When an O atom (bonded to 1 In, 1 Ga and 1 Zn; 2.79 Å from the defect) at an O vacancy with one H 3.9 Å away (charge -1; as H on metal; the missing O was bonded to 2 Ga and 1 Zn; the metals nearest to the vacant site are Zn at 1.2 Å, Ga at 1.8 Å, Ga at 2.2 Å, Zn at 3.1 Å and Zn at 3.6 Å) in amorphous InGaZnO_x (In/Ga/Zn molar ratio 1/3/2) is calculated with DFT-r2SCAN (remark: not checked against measurements; a learned potential made the glass; metals trap two of the electrons, and in HSE06 such forms are almost never as stable as charge +1; includes a lasting rearrangement of the glass; without the cell's charged background, about 0.2 eV higher per unit of positive charge; with the core hole its sign may differ), the O 1s binding energy shift in the initial-state approximation, relative to the O mean in the pristine film is -0.25 eV and the initial-state contribution to the O 1s binding energy shift, referenced to the same atom with no defect present is -0.02 eV. We ran DFT-r2SCAN on an O atom (of a hydroxyl; neighbours In at 2.15 Å (which has 5 O), In at 2.16 Å (5 O), In at 2.33 Å (6 O); H at 0.968 Å; 0.97 Å from the defect) at interstitial H (charge +1; as a hydroxyl; nearest metals In at 2.7 Å, In at 2.7 Å, In at 2.9 Å, Zn at 3.1 Å and In at 3.1 Å) in amorphous InGaZnO_x (In/Ga/Zn molar ratio 10/1/1) (remark: not checked against measurements; a learned potential made the glass; without the cell's charged background, about 0.2 eV higher per unit of positive charge; with the core hole its sign may differ) and found that its O 1s binding energy shift in the initial-state approximation, relative to the O mean in the pristine film is 1.05 eV and its initial-state contribution to the O 1s binding energy shift, referenced to the same atom with no defect present is 1.67 eV. We ran DFT-r2SCAN on an O atom (bonded to 3 Ga; 3.59 Å from the defect) at an O vacancy holding one H (charge +1; as H on metal; the missing O was bonded to 3 Ga; nearest metals Ga at 1.7 Å, Ga at 2.1 Å, Ga at 2.3 Å, Ga at 3.3 Å and Ga at 3.3 Å) in Ga2O3 in the amorphous phase (remark: not checked against measurements; a learned potential made the glass; without the cell's charged background, about 0.2 eV higher per unit of positive charge; with the core hole its sign may differ) and found that its O 1s binding energy shift in the initial-state approximation, relative to the O mean in the pristine film is 0.14 eV and its initial-state contribution to the O 1s binding energy shift, referenced to the same atom with no defect present is 0.13 eV. When an O atom (bonded to 1 In and 2 Ga; 2.86 Å from the defect) at an O vacancy with one H 2.5 Å away (charge -1; as H on metal; the missing O was bonded to 2 In, 1 Ga and 1 Zn; the metals nearest to the vacant site are In at 1.6 Å, Ga at 1.7 Å, Zn at 2.3 Å, In at 2.6 Å and In at 3.5 Å) in amorphous In-Ga-Zn oxide (In:Ga:Zn = 2:3:1) is calculated with DFT-r2SCAN (remark: not checked against measurements; a learned potential made the glass; metals trap two of the electrons, and in HSE06 such forms are almost never as stable as charge +1; without the cell's charged background, about 0.2 eV higher per unit of positive charge; with the core hole its sign may differ), the O 1s binding energy shift in the initial-state approximation, relative to the O mean in the pristine film is -0.20 eV and the initial-state contribution to the O 1s binding energy shift, referenced to the same atom with no defect present is -0.16 eV. We ran DFT-r2SCAN on an O atom (bonded to 2 In and 2 Zn; 2.49 Å from the defect) at an O vacancy with two H 4.1 and 4.2 Å away (charge 0; as two H on metals; the missing O was bonded to 4 In; the metals nearest to the vacant site are In at 2.3 Å, In at 2.6 Å, In at 2.6 Å, In at 2.8 Å and Zn at 3.0 Å) in amorphous In-Zn oxide (In:Zn = 1:2) (remark: not checked against measurements; a learned potential made the glass; with the core hole its sign may differ) and found that its O 1s binding energy shift in the initial-state approximation, relative to the O mean in the pristine film is -0.38 eV and its initial-state contribution to the O 1s binding energy shift, referenced to the same atom with no defect present is -0.48 eV. When an O atom (bonded to 1 In, 2 Ga and 1 Zn; 2.75 Å from the defect) at an O vacancy with one H 2.6 Å away (charge -1; as H on metal; the missing O was bonded to 1 In, 1 Ga and 1 Zn; the metals nearest to the vacant site are In at 1.5 Å, Ga at 1.6 Å, Ga at 2.6 Å, Ga at 3.5 Å and Ga at 3.6 Å) in amorphous InGaZnO4 is calculated with DFT-r2SCAN (remark: not checked against measurements; a learned potential made the glass; the structure isn't a minimum in HSE06; metals trap two of the electrons, and in HSE06 such forms are almost never as stable as charge +1; without the cell's charged background, about 0.2 eV higher per unit of positive charge; with the core hole its sign may differ), the O 1s binding energy shift in the initial-state approximation, relative to the O mean in the pristine film is 0.08 eV and the initial-state contribution to the O 1s binding energy shift, referenced to the same atom with no defect present is -0.15 eV. When an O atom (bonded to 2 Ga and 1 Zn; 2.98 Å from the defect) at an O vacancy holding one H (charge +1; as H on metal; the missing O was bonded to 3 Ga; nearest metals Ga at 1.8 Å, Ga at 2.3 Å, Ga at 3.1 Å, Zn at 3.1 Å and Ga at 3.5 Å) in amorphous Ga-Zn mixed oxide with a molar Ga-to-Zn ratio of 5:1 is calculated with DFT-r2SCAN (remark: not checked against measurements; a learned potential made the glass; without the cell's charged background, about 0.2 eV higher per unit of positive charge; with the core hole its sign may differ), the O 1s binding energy shift in the initial-state approximation, relative to the O mean in the pristine film is 0.09 eV and the initial-state contribution to the O 1s binding energy shift, referenced to the same atom with no defect present is 0.21 eV. We ran DFT-r2SCAN on an O atom (bonded to 2 Ga and 1 Zn; 3.56 Å from the defect) at interstitial H (charge -1; as H on metal; nearest metals Zn at 1.7 Å, Zn at 1.9 Å, Zn at 2.0 Å, Zn at 3.1 Å and Zn at 3.4 Å) in amorphous In-Ga-Zn oxide (In:Ga:Zn = 1:3:6) (remark: not checked against measurements; a learned potential made the glass; usually not the lowest form at this charge; includes a lasting rearrangement of the glass; without the cell's charged background, about 0.2 eV higher per unit of positive charge; with the core hole its sign may differ) and found that its O 1s binding energy shift in the initial-state approximation, relative to the O mean in the pristine film is 0.30 eV and its initial-state contribution to the O 1s binding energy shift, referenced to the same atom with no defect present is 0.07 eV.